Simulation summary

Within r2SCAN+rVV10, a substrate-free Hf$_{0.5}$Zr$_{0.5}$O$_2$ film with a thickness of 8 cation layers, cut parallel to the (011) plane of the polar Pca21 crystal (polar axis along c, alternating Hf and Zr planes, 3 HF adsorbed per 37 Å² surface cell on each side) (remark: not checked against measurements; includes the effect of the field from its faces' net charge; rough, as the bare film leaves this phase) is found to have a reaction energy per HF taken up by the bare film (negative if exothermic) of -1.839 eV.

Within LDA on r2SCAN+rVV10 geometries, a substrate-free HfO$_2$ film with a thickness of 8 cation layers, cut parallel to the (011) plane of the polar Pca21 crystal (c-axis polarization, 2 H$_2$O added to each side of the slab, in-plane cell area 37 Å²) (remark: the same calculation in r2SCAN+rVV10 missed its lab check; includes the effect of the field from its faces' net charge; rough, as the bare film leaves this phase) is found to have a reaction energy per H$_2$O taken up by the bare film (negative if exothermic) of -1.574 eV.

Within LDA on r2SCAN+rVV10 geometries, a free-standing (101) film of 8 cation layers cut from polar orthorhombic (Pca21) ZrO2 (polar axis c, with 4 H2O taken up on each face per 37 Å² cell) (remark: the same calculation in r2SCAN+rVV10 missed its lab check; includes the effect of the field from its faces' net charge; it may have no barrier to the lower form; only metastable) is found to have a reaction energy per H$_2$O taken up by the bare film (negative if exothermic) of -1.636 eV.

an unsupported w-AlN(0001) film (P6_3mc, 2 cation layers) (2×2 cell, with 3 × (OH⁻ added on the positive face and H⁺ added on the negative face) per 33 Å² cell, faces named by its polarization as cut) was studied in HSE06 on r2SCAN+rVV10 geometries (remark: not checked against measurements; the film left that phase as it relaxed, and what it became depends on the search; the phase may yet survive in DFT; rough, as the bare film leaves this phase), where its E$_{ads}$ per charge pair put on the faces of the bare film by taking up H$_2$O (negative if favourable) equals -2.045 eV.